Q: What does SevenNet-l3i5 (machine-learned potential) give for Ni3Au2Cd3 (Pmmm) (+1.12% shear strain between [100] and [001])?
A: The energy relative to the unstrained cell is 0.249 meV/atom and the shear stress is 0.433 GPa.

Q: What does PET-MAD-S 1.6 (machine-learned potential) give for La2PbHfO6 (R-3) (+3% equibiaxial strain in (0001))?
A: The energy relative to the unstrained cell is 23.49 meV/atom and the mean in-plane stress, positive in tension is 7.577 GPa.

Task: estimate the PBEsol result for InGaAlSb3 (Imm2) (+2% equibiaxial strain in (100)).
Answer: energy relative to the unstrained cell 7.253 meV/atom and mean in-plane stress, positive in tension 1.864 GPa

Task: estimate the MACE-MPA-0 (machine-learned potential) result for YScTa2O8 (C2) (+1% equibiaxial strain in (001)).
Answer: energy relative to the unstrained cell 1.547 meV/atom and mean in-plane stress, positive in tension 2.011 GPa

Q: What does r2SCAN+rVV10 give for zinc-blende HgSe (+2.4% equibiaxial strain in (111))?
A: The energy relative to the unstrained cell is 8.150 meV/atom and the mean in-plane stress, positive in tension is 1.906 GPa.

Task: estimate the MACE-MPA-0 (machine-learned potential) result for HfNb2MoN4 (P2/m) (+2% biaxial strain in the (001) plane).
Answer: energy relative to the unstrained cell 13.40 meV/atom and mean in-plane stress, positive in tension 9.026 GPa

Task: estimate the SevenNet-l3i5 (machine-learned potential) result for MgCd3ZnTe5 (Cm) (-2% equibiaxial strain in (001)).
Answer: energy relative to the unstrained cell 4.062 meV/atom and mean in-plane stress, positive in tension -0.951 GPa

Task: estimate the PBEsol result for a 2D form of C (biaxial strain ε_∥ = -1.5%).
Answer: energy relative to the unstrained cell 16.33 meV/atom and mean in-plane stress, positive in tension -6.803 N/m

Q: What does PET-MAD-S 1.6 (machine-learned potential) give for InAlO3 (R32) (-1% equibiaxial strain in (10-10))?
A: The energy relative to the unstrained cell is 2.180 meV/atom and the mean in-plane stress, positive in tension is -3.446 GPa.

Q: What does revTPSS give for Sn3Ge4Si3 (Cm) (+2% equibiaxial strain in (11-20))?
A: The energy relative to the unstrained cell is 7.891 meV/atom and the mean in-plane stress, positive in tension is 2.257 GPa.

Q: What does PBEsol give for Ba3SrNb2O9 (P-3m1) (-1% strain applied along the [0001] axis)?
A: The energy relative to the unstrained cell is 0.409 meV/atom and the uniaxial stress, positive in tension is -0.698 GPa.

Task: estimate the MACE-MPA-0 (machine-learned potential) result for Ru2GeSi (P2_1) (+1.5% strain applied along the [100] axis).
Answer: energy relative to the unstrained cell 1.546 meV/atom and uniaxial stress, positive in tension 2.323 GPa

Task: estimate the PBEsol result for In2Ga2NAs3 (Pm) (+1% equibiaxial strain in (100)).
Answer: energy relative to the unstrained cell 1.838 meV/atom and mean in-plane stress, positive in tension 1.388 GPa

Q: What does PET-OMat-S (machine-learned potential) give for ScNb3 (P2/m) (-1% strain applied along the [100] axis)?
A: The energy relative to the unstrained cell is 0.492 meV/atom and the uniaxial stress, positive in tension is -0.841 GPa.

Task: estimate the r2SCAN result for SnWO5 (Pmn2_1) (-1.5% equibiaxial strain in (010)) (remark: doubtful).
Answer: energy relative to the unstrained cell 9.197 meV/atom

Q: What does MACE-MPA-0 (machine-learned potential) give for In2Al5AsSb4P2 (Cm) (+1% strain applied along the [100] axis)?
A: The energy relative to the unstrained cell is 0.417 meV/atom and the uniaxial stress, positive in tension is 0.496 GPa.

Task: estimate the rigid-ion Morse (force field) result for MgZnO2 (P4mm) (-1.5% strain applied along the [001] axis).
Answer: energy relative to the unstrained cell 1.736 meV/atom and uniaxial stress, positive in tension -4.119 GPa

Task: estimate the PBE result for NaNO2 (Imm2) (+0.8% uniaxial strain along [010]).
Answer: energy relative to the unstrained cell 0.142 meV/atom and uniaxial stress, positive in tension 0.404 GPa

Task: estimate the PET-OMat-S (machine-learned potential) result for Fe3Pt2Ni3 (Pmmm) (+4.5% shear strain between [100] and [010]).
Answer: energy relative to the unstrained cell 9.581 meV/atom and shear stress 5.479 GPa

Q: What does PBE give for SnSiGe2 (I-42d) (-3% biaxial strain in the (001) plane)?
A: The energy relative to the unstrained cell is 16.42 meV/atom and the mean in-plane stress, positive in tension is -3.558 GPa.

Task: estimate the PET-OMat-S+D3(BJ) (machine-learned potential) result for chalcopyrite CuInSe2 (I-42d) (+1% biaxial strain in the (001) plane, other dimensions held).
Answer: energy relative to the unstrained cell 1.894 meV/atom and mean in-plane stress, positive in tension 1.215 GPa

Q: What does r2SCAN give for Hg2SSe (P-4m2) (+1% equibiaxial strain in (001)) (remark: doubtful: it includes the strain energy of another functional's geometry)?
A: The energy relative to the unstrained cell is 1.852 meV/atom.

Task: estimate the PET-OMat-S+D3(BJ) (machine-learned potential) result for Mg2HfGeO6 (R3) (+1.5% equibiaxial strain in (0001)).
Answer: energy relative to the unstrained cell 6.024 meV/atom and mean in-plane stress, positive in tension 5.809 GPa

Task: estimate the CHGNet 0.3.0 (machine-learned potential) result for Mn3Co2O5 (R-3m) (-2.25% equibiaxial strain in (11-20)).
Answer: energy relative to the unstrained cell 5.045 meV/atom and mean in-plane stress, positive in tension -3.468 GPa